Simulation summary

rev-vdW-DF2 predicts that TiBr<sub>2</sub>I<sub>2</sub> (space group Cmmm) (remark: doubtful: the gap is so narrow that the bands may be inverted) has a conduction-band effective mass of 0.42 m_0.
PET-OMat-S (machine-learned potential) gives rock-salt CoO (space group Fm-3m) (+1.6% biaxial strain in the (110) plane) (remark: not the ground state) a strain energy per atom of 4.122 meV per atom and a mean biaxial stress (tension positive) of 4.073 GPa.
r2SCAN meta-GGA gives Mg<sub>4</sub>Pt<sub>2</sub>PdZn (space group R-3m) a calculated density of 8.637 g/cm³, a mean nearest-neighbor separation of 2.715 Å, an a-axis length of 4.469 Å, a lattice parameter c of 21.98 Å and a mean Zn-site bond distance (CN = 8) of 2.764 Å.
r2SCAN meta-GGA predicts that Sr<sub>3</sub>SnSe (space group Pm-3m) has a polycrystalline Poisson's ratio ν (Hill average) of 0.224, a polycrystalline longitudinal sound velocity of 3.892 km s⁻¹, a transverse acoustic velocity v<sub>T</sub> in polycrystalline form of 2.321 km s⁻¹ and an elastic Debye temperature θ<sub>D</sub> of 225.8 K.
r2SCAN meta-GGA predicts that Zn<sub>6</sub>S<sub>5</sub>Te (space group C2) has a mean Zn-site bond distance (CN = 4) of 2.389 Å.
In experiments on CrAs (zincblende, F-43m), the saturation moment per atom is 1.5 μB (film, 300 K, epitaxial on GaAs(001), field in plane, SQUID magnetometry). DFT (PBEsol) gives chromium arsenide (space group I4<sub>1</sub>md) a net magnetization of 0.33 μB per atom.
HSE06 hybrid DFT gives Nb<sub>2</sub>RuIrO<sub>8</sub> (space group Imm2) (remark: doubtful: it includes the strain energy of another functional's geometry) an E<sub>f</sub> of -2.00 eV atom⁻¹.
r2SCAN meta-GGA predicts that LiSeAsS (space group Cm) (+0.5% biaxial strain in the (100) plane) has a median optical excitation energy of 1.362 eV.
r2SCAN meta-GGA predicts that Ga<sub>2</sub>AlSb<sub>3</sub> (space group Cm) has a conduction-band effective mass of 0.05 m_0.
DFT-LDA predicts that C<sub>14</sub>H<sub>24</sub>Pb<sub>2</sub> (space group C2/m) (remark: doubtful) has a harmonic average of the effective mass of holes over crystal directions of 3.512 m_0.
r2SCAN meta-GGA gives Y2TaN3O (space group Immm) an E<sub>f</sub> of -1.97 eV atom⁻¹.
PET-OMat-S (machine-learned potential) predicts that V<sub>7</sub>Mo<sub>2</sub> (space group C2/m) (at 6 GPa) has an atomic volume of 13.5 A^3/atom.
DFT-LDA gives AgAl2Se4 (space group P-42m) an atomic volume of 23.8 A^3/atom.
rSCAN predicts that ZrSnSe2S2 (space group P-4) (at 1.5 GPa) has a conduction-band effective mass of 0.61 m_0.
LDA (VWN) gives vanadium disulfide (space group Fd-3m) a near-Fermi-level density of states (DOS, window half-width ≈ 0.4 eV) of 0.816 states/eV per atom and a max. atomic spin moment m<sub>s</sub> of 0.000 μ_B.
r2SCAN+D3(BJ) gives AuAlSe<sub>2</sub> (space group R3m) a near-Fermi-level density of states (DOS, window half-width ≈ 0.2 eV) of 0.137 states/eV per atom.
SevenNet-l3i5+D3(BJ) (machine-learned potential) predicts that In<sub>4</sub>GaBN<sub>6</sub> (space group P3) has a bulk modulus B<sub>0</sub> of 148 GPa.
r2SCAN meta-GGA gives Co<sub>4</sub>AuSn<sub>5</sub> (space group P4/mmm) (remark: doubtful: it includes the strain energy of another functional's geometry) an E<sub>f</sub> of 0.27 eV atom⁻¹.
N12 gives Ti2Ta3V3 (space group Immm) (at 5 GPa) a near-Fermi-level density of states (DOS, window half-width ≈ 0.2 eV) of 1.609 states/eV per atom.
PET-MAD-S 1.6 (machine-learned potential) gives MnP-type molybdenum monoarsenide (space group Pnma) (+0.75% uniaxial strain along [010]) an atomic volume of 16.4 A^3/atom.
optB88-vdW gives WZn<sub>12</sub> (space group Im-3) a near-Fermi-level density of states (DOS, window half-width ≈ 0.4 eV) of 0.298 states/eV per atom.
r2SCAN meta-GGA predicts that NbZrInAl (space group P4mm) has a near-Fermi-level density of states (DOS, window half-width ≈ 0.2 eV) of 0.472 states/eV per atom.
DD-PBE0 gives Ge2Sn3ZnO6 (space group P4mm) a computed E<sub>g</sub> (direct) of 1.786 eV.
optB88-vdW predicts that Hf2Pt3Ru3 (space group Pmmm) has a near-Fermi-level density of states (DOS, window half-width ≈ 0.2 eV) of 0.912 states/eV per atom.